{"formula": "monoclinic In2AlN3", "sg": "Cm", "xc": "r2SCAN", "modulus of elasticity in shear [GPa]": 72, "modulus of elasticity [GPa]": 188}
{"formula": "cubic magnesium orthogermanate", "sg": "Fd-3m", "xc": "AMSET without the carriers' screening of phonons (r²SCAN's bands fitted to HSE06's, with spin-orbit coupling)", "fraction of hole scattering due to polar phonons in the pure crystal at 300 K [%]": 84, "best-to-worst-axis S²σ ratio at 300 K from AMSET, at the hole concentration that maximises the best-axis S²σ": 1.0, "p-type PF_max (AMSET, best axis, 300 K) [μW/(cm K²)]": 10.2, "AMSET electrical conductivity at 300 K for a hole concentration of 10¹⁹ cm⁻³ [S/cm]": 9, "μ_p from AMSET at 300 K and 10¹⁹ holes/cm³ [cm²/Vs]": 6}
{"formula": "triclinic CaTiGe2O6", "sg": "P-1", "case": "non-spin-polarized", "xc": "r2SCAN", "atomic volume [Å³ per atom]": 13.7}
{"formula": "monoclinic ScGe3Te6", "sg": "P21/m", "xc": "r²SCAN+rVV10", "formation energy per atom [eV/atom]": -0.32}
{"formula": "monoclinic Ca2YNbO6", "sg": "P21/c", "xc": "HSE06", "formation energy per atom [eV/atom]": -3.21}
{"formula": "Na2Sr2Ag15", "sg": "R-3m", "case": "(0001) surface", "xc": "PBEsol", "surface energy [J m⁻²]": 0.81}
{"formula": "calcium metaborate(I)", "xc": "r2SCAN", "lattice thermal conductivity along the most conductive direction at 300 K (BTE, r2SCAN) [W/m·K]": 8.45}
{"formula": "monoclinic CaSb3O7", "sg": "P21/c", "case": "non-spin-polarized", "xc": "r2SCAN", "calculated density [g/cc]": 5.29, "E_coh [eV/atom]": 4.38, "density of states at the Fermi level [per eV per atom]": 0.095}